amorphous GaZnO_x (Ga/Zn = 1/5), O atom (bonded to 1 Ga and 2 Zn at 1.83 to 1.98 Å) (the lower in coupling of 2 such), defect-free, quenched sample 5 / r²SCAN with semicore states (remark: such values missed their lab check; a learned potential made the glass) / quadrupole coupling C_Q of ¹⁷O: -4.94 MHz
amorphous In-Ga-Zn-O (In:Ga:Zn = 5:1:6), O atom (bonded to 2 In and 2 Zn; 3.67 Å from the defect) at an O vacancy holding one H (charge -1; as H on metal; the missing O was bonded to 2 In and 2 Zn; nearest metals Zn at 1.8 Å, In at 1.9 Å, In at 1.9 Å, Zn at 2.5 Å and Zn at 3.1 Å) / DFT-r2SCAN (remark: such values missed their lab check; a learned potential made the glass; the structure isn't a minimum in HSE06; metals trap two of the electrons, and in HSE06 such forms are almost never as stable as charge +1) / quadrupole coupling C_Q of ¹⁷O: 2.97 MHz / field-gradient asymmetry η: 0.71
amorphous In-Ga-Zn-O (In:Ga:Zn = 2:1:3), O atom (bonded to 2 In and 2 Zn; to 2 In and 1 Zn without the defect; 2.64 Å from the defect) at an O vacancy holding two H (charge 0; as two H on metals; the missing O was bonded to 4 In; nearest metals In at 2.2 Å, In at 2.3 Å, In at 2.4 Å, In at 2.8 Å and Zn at 3.0 Å) / DFT-r2SCAN (remark: such values missed their lab check; a learned potential made the glass) / quadrupole coupling C_Q of ¹⁷O: -1.73 MHz / field-gradient asymmetry η: 0.55
amorphous In-Ga-Zn-O (In:Ga:Zn = 1:2:1), O atom (bonded to 2 In, 1 Ga and 1 Zn; 3.46 Å from the defect) at an O vacancy (charge 0; the missing O was bonded to 1 In, 1 Ga and 1 Zn; nearest metals Ga at 1.7 Å, Zn at 1.7 Å, In at 2.9 Å, Ga at 3.1 Å and Ga at 3.2 Å) / LAK on r²SCAN geometries (remark: such values missed their lab check; a learned potential made the glass; includes a lasting rearrangement of the glass) / quadrupole coupling C_Q of ¹⁷O: 4.58 MHz
amorphous In-Ga-Zn oxide (In:Ga:Zn = 1:4:1), O atom (bonded to 1 In, 2 Ga and 1 Zn; 3.62 Å from the defect) at an O vacancy holding one H (charge +1; as H on metal; the missing O was bonded to 2 Ga and 1 Zn; nearest metals Ga at 1.7 Å, Ga at 2.2 Å, Zn at 2.7 Å, Ga at 2.9 Å and Ga at 3.5 Å) / LAK on r²SCAN geometries (remark: such values missed their lab check; a learned potential made the glass) / quadrupole coupling C_Q of ¹⁷O: 4.81 MHz
amorphous InGaO_x (In/Ga = 1/2), O atom (bonded to 2 In and 1 Ga; 3.61 Å from the defect) at interstitial H (charge -1; as a hydroxyl; nearest metals Ga at 2.5 Å, Ga at 2.6 Å, In at 2.8 Å, In at 3.0 Å and In at 3.1 Å) / HSE06 on r²SCAN geometries (remark: such values missed their lab check; a learned potential made the glass; metals trap two of the electrons, and in HSE06 such forms are almost never as stable as charge +1; includes a lasting rearrangement of the glass) / quadrupole coupling C_Q of ¹⁷O: 6.32 MHz
amorphous GaZnO_x (Ga/Zn = 1/2), O atom (of a hydroxyl; neighbours Zn at 1.92 Å (which has 4 O), Zn at 2.01 Å (4 O), Zn at 2.09 Å (5 O); H at 1.038 Å; 1.04 Å from the defect) at interstitial H (charge -1; as a hydroxyl; nearest metals Zn at 2.2 Å, Zn at 2.4 Å, Zn at 2.4 Å, Zn at 2.5 Å and Zn at 2.6 Å) / LAK on r²SCAN geometries (remark: such values missed their lab check; a learned potential made the glass; metals trap two of the electrons, and in HSE06 such forms are almost never as stable as charge +1; includes a lasting rearrangement of the glass) / quadrupole coupling C_Q of ¹⁷O: 3.43 MHz / field-gradient asymmetry η: 0.35
amorphous InZnO_x (In/Zn = 2/1), O atom (bonded to 3 In; 2.87 Å from the defect) at an O vacancy (charge +2; the missing O was bonded to 4 In and 1 Zn; nearest metals In at 2.3 Å, In at 2.3 Å, Zn at 2.4 Å, In at 2.4 Å and In at 2.5 Å) / DFT-r2SCAN (remark: such values missed their lab check; a learned potential made the glass; the sign means little, as η is near 1) / quadrupole coupling C_Q of ¹⁷O: 6.01 MHz / field-gradient asymmetry η: 0.91
amorphous In-Ga-Zn-O (In:Ga:Zn = 3:2:1), O atom (bonded to 1 In and 2 Ga at 1.79 to 2.12 Å) (the lower in coupling of 2 such), defect-free, quenched sample 4 / r²SCAN with semicore states (remark: such values missed their lab check; a learned potential made the glass) / quadrupole coupling C_Q of ¹⁷O: 5.35 MHz
amorphous GaZnO_x (Ga/Zn = 5/1), O atom (bonded to 3 Ga and 1 Zn at 1.81 to 2.31 Å), defect-free, quenched sample 4 / r²SCAN with semicore states (remark: such values missed their lab check; a learned potential made the glass) / quadrupole coupling C_Q of ¹⁷O: -3.60 MHz
amorphous GaZnO_x (Ga/Zn = 2/1), O atom (bonded to 3 Ga; 3.17 Å from the defect) at an O vacancy with one H 2.3 Å away (charge -1; as H on metal; the missing O was bonded to 2 Ga and 1 Zn; the metals nearest to the vacant site are Zn at 1.2 Å, Ga at 1.7 Å, Ga at 2.5 Å, Ga at 3.0 Å and Ga at 3.1 Å) / LAK on r²SCAN geometries (remark: such values missed their lab check; a learned potential made the glass; metals trap two of the electrons) / quadrupole coupling C_Q of ¹⁷O: 4.81 MHz
amorphous In-Ga-Zn-O (In:Ga:Zn = 10:1:1), O atom (bonded to 3 In; 3.84 Å from the defect) at an O vacancy holding one H (charge -1; as H on metal; the missing O was bonded to 3 In; nearest metals In at 1.8 Å, In at 2.2 Å, In at 2.2 Å, In at 2.9 Å and In at 3.6 Å) / HSE06 on r²SCAN geometries (remark: such values missed their lab check; a learned potential made the glass; it may ionize in a larger cell; metals trap two of the electrons, and in HSE06 such forms are almost never as stable as charge +1) / quadrupole coupling C_Q of ¹⁷O: 5.96 MHz
amorphous In-Ga-Zn-O (In:Ga:Zn = 2:3:1), O atom (bonded to 1 In, 1 Ga and 1 Zn; to 1 In and 2 Ga without the defect; 3.79 Å from the defect) at an O vacancy (charge 0; the missing O was bonded to 2 Ga and 1 Zn; nearest metals Ga at 0.9 Å, Ga at 2.0 Å, Zn at 2.2 Å, Zn at 2.9 Å and Ga at 3.2 Å) / DFT-r2SCAN (remark: such values missed their lab check; a learned potential made the glass; includes a lasting rearrangement of the glass) / quadrupole coupling C_Q of ¹⁷O: -4.29 MHz / field-gradient asymmetry η: 0.89
amorphous GaZnO_x (Ga/Zn = 1/1), O atom (bonded to 2 Ga and 1 Zn at 1.82 to 2.05 Å), defect-free, quenched sample 5 / LAK on r²SCAN geometries (remark: such values missed their lab check; a learned potential made the glass) / quadrupole coupling C_Q of ¹⁷O: 5.04 MHz
am-InGaZnO4, O atom (bonded to 1 In, 2 Ga and 1 Zn; 2.58 Å from the defect) at an O vacancy with one H 2.6 Å away (charge -1; as H on metal; the missing O was bonded to 1 In, 1 Ga and 1 Zn; the metals nearest to the vacant site are In at 1.5 Å, Ga at 1.6 Å, Ga at 2.6 Å, Ga at 3.5 Å and Ga at 3.6 Å) / DFT-r2SCAN (remark: such values missed their lab check; a learned potential made the glass; the structure isn't a minimum in HSE06; metals trap two of the electrons, and in HSE06 such forms are almost never as stable as charge +1) / quadrupole coupling C_Q of ¹⁷O: 2.75 MHz / field-gradient asymmetry η: 0.52
amorphous In-Ga-Zn-O (In:Ga:Zn = 1:1:2), O atom (bonded to 2 In and 1 Zn; 3.17 Å from the defect) at an O vacancy holding one H (charge +1; as H on metal; the missing O was bonded to 1 Ga and 2 Zn; nearest metals Ga at 1.9 Å, Zn at 1.9 Å, Zn at 2.5 Å, Ga at 3.3 Å and Zn at 3.4 Å) / LAK on r²SCAN geometries (remark: such values missed their lab check; a learned potential made the glass) / quadrupole coupling C_Q of ¹⁷O: 4.85 MHz
amorphous InGaO_x (In/Ga = 1/5), O atom (neighbours Ga at 1.86 Å (which has 4 O), Ga at 1.89 Å (3 O), In at 2.13 Å (6 O); 2.42 Å from the defect) at an O vacancy holding one H (charge -1; as H on metal; the missing O was bonded to 1 In and 2 Ga; nearest metals Ga at 1.4 Å, Ga at 1.6 Å, In at 2.4 Å, Ga at 2.9 Å and Ga at 3.4 Å) / HSE06 on r²SCAN geometries (remark: such values missed their lab check; a learned potential made the glass; metals trap two of the electrons, and in HSE06 such forms are almost never as stable as charge +1) / quadrupole coupling C_Q of ¹⁷O: -5.42 MHz / field-gradient asymmetry η: 0.71
amorphous In-Ga-Zn oxide (In:Ga:Zn = 5:1:3), O atom (bonded to 2 In and 1 Zn at 2.02 to 2.05 Å), defect-free, quenched sample 5 / r²SCAN with semicore states (remark: such values missed their lab check; a learned potential made the glass; the sign means little, as η is near 1) / quadrupole coupling C_Q of ¹⁷O: 4.12 MHz
amorphous InZnO_x (In/Zn = 1/2), O atom (bonded to 1 In and 3 Zn; 2.58 Å from the defect) at an O vacancy (charge 0; the missing O was bonded to 4 Zn; nearest metals Zn at 1.4 Å, Zn at 1.6 Å, Zn at 1.7 Å, Zn at 2.3 Å and Zn at 3.1 Å) / HSE06 on r²SCAN geometries (remark: such values missed their lab check; a learned potential made the glass) / quadrupole coupling C_Q of ¹⁷O: -4.17 MHz
amorphous In-Ga-Zn-O (In:Ga:Zn = 1:3:2), O atom (bonded to 1 In and 3 Ga; 3.11 Å from the defect) at interstitial H (charge -1; as H on metal; nearest metals Ga at 1.6 Å, Zn at 1.8 Å, Ga at 3.1 Å, In at 3.2 Å and Ga at 3.3 Å) / LAK on r²SCAN geometries (remark: such values missed their lab check; a learned potential made the glass; usually not the lowest form at this charge; the sign means little, as η is near 1) / quadrupole coupling C_Q of ¹⁷O: 3.16 MHz
amorphous In-Ga-Zn-O (In:Ga:Zn = 1:3:6), O atom (bonded to 1 Ga and 2 Zn; 3.61 Å from the defect) at interstitial H (charge -1; as a hydroxyl; nearest metals Zn at 2.4 Å, Ga at 2.4 Å, Ga at 2.6 Å, Ga at 2.8 Å and Zn at 3.1 Å) / DFT-r2SCAN (remark: such values missed their lab check; a learned potential made the glass; metals trap two of the electrons, and in HSE06 such forms are almost never as stable as charge +1) / quadrupole coupling C_Q of ¹⁷O: 4.15 MHz / field-gradient asymmetry η: 0.83
amorphous InGaO_x (In/Ga = 2/1), O atom (bonded to 2 In and 1 Ga; 3.83 Å from the defect) at an O vacancy holding one H (charge -1; as H on metal; the missing O was bonded to 1 In and 2 Ga; nearest metals Ga at 1.8 Å, Ga at 2.0 Å, In at 2.4 Å, Ga at 2.8 Å and In at 3.1 Å) / DFT-r2SCAN (remark: such values missed their lab check; a learned potential made the glass; it may ionize in a larger cell; metals trap two of the electrons, and in HSE06 such forms are almost never as stable as charge +1) / quadrupole coupling C_Q of ¹⁷O: 5.99 MHz / field-gradient asymmetry η: 0.28
amorphous InGaO_x (In/Ga = 1/1), O atom (bonded to 1 In and 2 Ga; to 2 In and 1 Ga without the defect; 3.98 Å from the defect) at interstitial H (charge -1; as a hydroxyl; nearest metals Ga at 2.4 Å, In at 2.7 Å, In at 2.8 Å, Ga at 3.0 Å and Ga at 3.1 Å) / DFT-r2SCAN (remark: such values missed their lab check; a learned potential made the glass; it may ionize in a larger cell; metals trap two of the electrons, and in HSE06 such forms are almost never as stable as charge +1) / quadrupole coupling C_Q of ¹⁷O: 4.41 MHz / field-gradient asymmetry η: 0.56
amorphous In-Ga-Zn-O (In:Ga:Zn = 1:1:4), O atom (bonded to 4 Zn; 3.53 Å from the defect) at interstitial H (charge -1; as a hydroxyl; nearest metals Zn at 2.3 Å, Zn at 2.5 Å, Zn at 2.5 Å, Zn at 2.6 Å and Ga at 2.9 Å) / LAK on r²SCAN geometries (remark: such values missed their lab check; a learned potential made the glass; it may ionize in a larger cell; metals trap two of the electrons, and in HSE06 such forms are almost never as stable as charge +1; includes a lasting rearrangement of the glass; the sign means little, as η is near 1) / quadrupole coupling C_Q of ¹⁷O: 1.78 MHz